DFT results

With transition-state theory on HSE06-D3(BJ)//r2SCAN+rVV10, we obtain for the reaction [C2H3O2]* + Hf(OtBu)4 → OtBu* + [C2H3O2]Hf(OtBu)3 (Hf(OtBu)4 = tetrakis(tert-butoxo)hafnium) at a full inhibitor layer of acetic acid (bound by AcOH + OH* → C2H3O2* + H2O; 3.4 per nm²), less one molecule per cell, on amorphous SiO2 with 4.1 OH per nm² (1.45 nm² cell, gas at 10 Pa) (remark: not checked against measurements; one patch of a glass that a learned potential made; the slab has a lower form; with estimated vibrations) a decadic logarithm of the rate coefficient in s⁻¹ for reaction out of the adsorbed state at 250 °C of 1.2.